| Compound | Space group | Functional | Result |
|---|---|---|---|
| Cs4Ba3Bi(CO3)4SeF3 | Pmm2 | HSE06 with spin-orbit coupling | overall share of the conduction edge's spins on one axis in HSE06 100 %; excess of the least direct gap over the band gap with spin-orbit coupling in HSE06 0.01 eV; share of Rashba's pattern in the conduction edge's spins in HSE06 50 %; share of Rashba's pattern in the valence edge's spins in HSE06 50 % |
| ScInSb2B3N3Te6 | P3 | HSE06 with spin-orbit coupling | overall share of the conduction edge's spins on one axis in HSE06 50 %; valley splitting of the valence edge in HSE06 84 meV; excess of the least direct gap over the band gap with spin-orbit coupling in HSE06 0.07 eV |